First-principles data

compound & case & method & remark & result \\
\hline
amorphous InGaZnO_x (In/Ga/Zn molar ratio 3/1/2) & O atom (bonded to 1 Ga and 3 Zn at 1.86 to 2.02 Å), non-defective cell, melt-quench realization 5 & LAK on r2SCAN geometries & such values missed their lab check; a learned potential made the glass & ¹⁷O quadrupole coupling constant (C_Q) -2.14 MHz \\
amorphous InGaZnO_x (In/Ga/Zn molar ratio 1/2/1) & O atom (bonded to 2 In, 1 Ga and 1 Zn; 3.25 Å from the defect) at interstitial H (charge -1; as a hydroxyl; nearest metals Ga at 2.5 Å, Ga at 2.6 Å, Ga at 2.6 Å, In at 2.7 Å and Ga at 3.4 Å) & HSE06 on r2SCAN geometries & such values missed their lab check; a learned potential made the glass; metals trap two of the electrons, and in HSE06 such forms are almost never as stable as charge +1; includes a lasting rearrangement of the glass & ¹⁷O quadrupole coupling constant (C_Q) -2.11 MHz \\
In-Ga-O in the amorphous phase (In:Ga at. ratio 1:5) & O atom (bonded to 3 Ga at 1.80 to 1.94 Å), non-defective cell, melt-quench realization 2 & r2SCAN & such values missed their lab check; a learned potential made the glass & ¹⁷O quadrupole coupling constant (C_Q) 4.97 MHz; EFG asymmetry parameter η 0.61 \\
InGaZnO$_{4}$ (amorphous, low density, 5.24 g/cm³) & O atom (bonded to 1 In and 3 Zn; to 2 In and 2 Zn without the defect; 3.87 Å from the defect) at an O vacancy (charge 0; the missing O was bonded to 1 In, 1 Ga and 1 Zn; nearest metals Ga at 1.4 Å, Zn at 1.8 Å, In at 2.2 Å, Zn at 3.0 Å and In at 3.5 Å) & HSE06 on r2SCAN geometries & such values missed their lab check; a learned potential made the glass & ¹⁷O quadrupole coupling constant (C_Q) -2.96 MHz \\
In-Ga-O in the amorphous phase (In:Ga at. ratio 1:2) & O atom (bonded to 3 Ga; 3.30 Å from the defect) at interstitial H (charge -1; as H on metal; nearest metals Ga at 1.8 Å, In at 1.9 Å, In at 2.7 Å, Ga at 2.9 Å and Ga at 3.4 Å) & HSE06 on r2SCAN geometries & such values missed their lab check; a learned potential made the glass; usually not the lowest form at this charge & ¹⁷O quadrupole coupling constant (C_Q) 6.59 MHz \\
amorphous InGaZnO_x (In/Ga/Zn molar ratio 2/1/2) & O atom (bonded to 1 Ga and 3 Zn; 2.79 Å from the defect) at interstitial H (charge -1; as H on metal; nearest metals Ga at 1.6 Å, Ga at 2.1 Å, Zn at 2.9 Å, Ga at 3.2 Å and Ga at 3.2 Å) & HSE06 on r2SCAN geometries & such values missed their lab check; a learned potential made the glass; usually not the lowest form at this charge & ¹⁷O quadrupole coupling constant (C_Q) 2.20 MHz \\
In-Ga-O in the amorphous phase (In:Ga at. ratio 3:1) & O atom (bonded to 3 Ga; 3.56 Å from the defect) at interstitial H (charge -1; as H on metal; nearest metals Ga at 1.7 Å, In at 1.7 Å, Ga at 2.6 Å, In at 2.9 Å and In at 3.4 Å) & r2SCAN & such values missed their lab check; a learned potential made the glass; usually not the lowest form at this charge; includes a lasting rearrangement of the glass & ¹⁷O quadrupole coupling constant (C_Q) 3.74 MHz; EFG asymmetry parameter η 0.78 \\
amorphous InGaZnO_x (In/Ga/Zn molar ratio 2/1/1) & O atom (bonded to 1 In and 2 Ga; 3.59 Å from the defect) at an O vacancy holding two H (charge 0; as two H on metals; the missing O was bonded to 1 In, 1 Ga and 1 Zn; nearest metals Zn at 1.5 Å, Ga at 2.0 Å, In at 2.2 Å, Ga at 2.8 Å and Zn at 3.7 Å) & HSE06 on r2SCAN geometries & such values missed their lab check; a learned potential made the glass & ¹⁷O quadrupole coupling constant (C_Q) 5.69 MHz \\
amorphous InGaZnO_x (In/Ga/Zn molar ratio 4/1/1) & O atom (bonded to 3 In and 1 Ga; 2.52 Å from the defect) at an O vacancy holding one H (charge -1; as H on metal; the missing O was bonded to 2 In and 2 Ga; nearest metals Ga at 1.8 Å, Ga at 2.2 Å, In at 2.3 Å, In at 2.3 Å and Ga at 3.4 Å) & LAK on r2SCAN geometries & such values missed their lab check; a learned potential made the glass; the structure isn't a minimum in HSE06; it may ionize in a larger cell; metals trap two of the electrons, and in HSE06 such forms are almost never as stable as charge +1 & ¹⁷O quadrupole coupling constant (C_Q) 2.39 MHz \\
amorphous form of In$_{2}$O$_{3}$ & O atom (bonded to 4 In; to 3 In without the defect; 3.08 Å from the defect) at an O vacancy (charge 0; the missing O was bonded to 4 In; nearest metals In at 1.6 Å, In at 1.8 Å, In at 2.2 Å, In at 2.5 Å and In at 3.6 Å) & HSE06 on r2SCAN geometries & such values missed their lab check; a learned potential made the glass & ¹⁷O quadrupole coupling constant (C_Q) 3.13 MHz \\
amorphous In-Ga-Zn oxide (In:Ga:Zn = 5:1:6) & O atom (bonded to 2 In and 2 Zn at 2.01 to 2.17 Å), defect-free, quenched sample 1 & HSE06 on r2SCAN geometries & such values missed their lab check; a learned potential made the glass & ¹⁷O quadrupole coupling constant (C_Q) 2.96 MHz \\
amorphous InGaZnO_x (In/Ga/Zn molar ratio 1/1/2) & O atom (bonded to 2 In, 1 Ga and 2 Zn at 2.05 to 2.32 Å), non-defective cell, melt-quench realization 6 & r2SCAN with semicore states & such values missed their lab check; a learned potential made the glass & ¹⁷O quadrupole coupling constant (C_Q) 2.61 MHz \\